DFT results

clean NiSi(010) (Pnma setting, b the shortest axis), C atom (bonded to H and 2 C, and to Si of the surface) of intact adsorbed pyridine, adsorption density 0.89 nm⁻² / PBEsol ΔSCF on r2SCAN+rVV10 geometries (remark: not checked against measurements; the thin slab distorts; the surface is metastable, as it has a lower form) / core-level C 1s binding-energy shift (relative to C bonded to H and 2 C in gaseous pyridine, 1.39 and 1.39 Å from its heavy neighbours, after adding the adsorbate-free surface's work function): -1.25 eV
two-atom system of uncharged Cs and W in free space, positive sign corresponds to δ+ on W, lowest electronic state obtained / scalar-relativistic r2SCAN / dipole moment (2.6 Å apart): -7.17 D / dipole moment (2.8 Å apart): -7.72 D
the reaction SiH3Cl* → SiH3* + Cl* on Si-terminated C54-TiSi2(111) precovered with 8.8 Si per nm², 1.36 nm² cell / harmonic transition-state theory on r2SCAN+rVV10//rev-vdW-DF2 (remark: the same calculation in rev-vdW-DF2 missed its lab check on clean surfaces' barriers) / log10 of the forward rate constant in s⁻¹ (200 °C): 4.8 / log10 of the forward rate constant in s⁻¹ (300 °C): 5.9 / log10 of the forward rate constant in s⁻¹ (400 °C): 6.8 / log10 of the backward rate constant in s⁻¹ (300 °C, per site at unit coverages): 1.0 / log10 of the reaction probability per collision from the gas (300 °C): -6.5
NiGa (Pm-3m), slip by [001] on (110) / r2SCAN meta-GGA (remark: not checked against measurements) / unstable stacking fault energy (relaxed only along the normal): 779 mJ/m² / fraction of the slip at the energy's maximum (relaxed only along the normal): 0.5 / greatest restoring stress (relaxed only along the normal): 9.37 GPa
clean Si(001)-2×1, strained by −3.0% in its plane, reaction P (second layer) + Si (top layer) → P (top layer) + Si (second layer) (direct exchange between the top two layers; the two bonded atoms swap places directly, with no adatom or vacancy to help), 2.22 nm² cell / r2SCAN+rVV10 (remark: not checked against measurements) / activation barrier: 1.28 eV / reverse barrier: 1.96 eV
acetic acid adsorbed on TiN(111), with a full layer of O in the places of the next N, associative (non-dissociative) adsorption at 1.08 nm⁻² / r2SCAN+rVV10 (remark: an idealized termination; at best metastable, as a reacted form is lower in r2SCAN+rVV10; a bond of the surface opens) / shortest bond from adsorbate O to surface Ti: 1.99 Å / shortest hydrogen bond (O-H···O, from the adsorbate's H to the acceptor): 1.58 Å / largest change in C-O bond length on adsorption: -0.071 Å / largest change in O-H bond length on adsorption: 0.054 Å / largest change in C-C bond length on adsorption: -0.013 Å
4H-SiC (P63mc), interstitial N, net spin 1 μB at charge 0 and 0 μB at charge -1, in a metastable form at charge -1 / HSE06 hybrid DFT (remark: such values missed their lab check) / emission width at 0 K (hole capture at charge -1): 0.51 eV
hydrogenated amorphous silicon carbonitride (a-SiCN:H, 39 at.% H, Si₃₆N₂₂C₂₈H₅₄ cell), reaction Si-CH3 + NH3 → Si-NH2 + CH4 of one molecule with one Si-CH3 bond, at one 1.87 Å Si–C linkage selected for a low-energy saddle point, target Si bonded to 2 N and 2 C, leaving C to 3 H and 1 Si, with Si–C–X angles of 109°, 110° and 114° / r2SCAN+rVV10 (remark: the glass is a bond-switching model) / zero-point correction to the energy of the molecule beside the bond before it reacts (relative to the free gas and the empty glass): 0.06 eV / zero-point correction to the transition-state energy (relative to the free gas and the empty glass): -0.05 eV / zero-point correction to the reaction energy (from the free gas and the empty glass, with the by-product removed to the gas): -0.01 eV
silicon (Fd-3m), Si primary knock-on atom (PKA), 144-atom simulation box at 0 K, one trajectory at recoil energy 24.8 eV, 4 bonded Si neighbours, knock-on along [0.29 0 -1] at 44° to the direction towards one of them, Si atom 4.3 Å forward along the recoil axis and 1.4 Å off it / r2SCAN molecular dynamics (remark: may depend on the cell's size, as an interstitial ended nearer an image of its vacancy; from the last frame, without relaxing) / number of vacant Si sites left: 1 / number of atoms left out of place (interstitial, shifted or on another element's site): 2 / number of atoms that took a like atom's site: 3 / final distance of the struck atom from its site: 4.2 Å
aluminum nitride, palladium-on-aluminum substitution (Pd(Al)), charge q = 0, 2S = 3, n_def = 1×10²⁰ cm⁻³, direction-averaged / PBEsol (partly with r2SCAN force constants) + T-matrix and Boltzmann transport (remark: the same calculation in r2SCAN missed its lab check; leaves out scattering by the defect's spin or reorientation) / reduction of the lattice thermal conductivity at 300 K: 61 % / added thermal resistivity at 300 K: 5.0 m K/kW
substitutional Pd on the S site in freestanding 1T-SnS₂ monolayer / rev-vdW-DF2 (remark: the same atoms are lower as another defect; such values missed their lab check) / transition level above valence band (+2/+1): -0.18 eV / transition level below conduction band (+2/+1): 1.66 eV / transition level relative to the vacuum level (+2/+1): -7.12 eV
solid-phase Cu(acac)2 (acac = acetylacetonate), molecular solid crystallizing in P21/c, primitive cell containing 2 formula units / r2SCAN-D4//rev-vdW-DF2 (remark: the same calculation in rev-vdW-DF2 missed its lab check on differences between like compounds) / static sublimation energy (no vibrations): 129.5 kJ/mol / sublimation enthalpy at 298 K: 125.1 kJ/mol / D4 dispersion part of the static sublimation energy: 66.1 kJ/mol